Calculations on Mo(acac)3* -> Mo(acac)2* + acac* on Mo(110), CO precoverage 8.0 per nm² (1.75 nm² cell, acac: acetylacetonate) with harmonic transition-state theory on r2SCAN+rVV10//rev-vdW-DF2 (remark: the same calculation in rev-vdW-DF2 missed its lab check on clean surfaces' barriers; a lower path may have been missed; any barrier to entering the layer is left out; may be too fast, as any rise to the separated fragments isn't counted) yield a common logarithm of the reaction probability per surface collision from the gas phase at 300 °C, layer blocking not included of 0.0.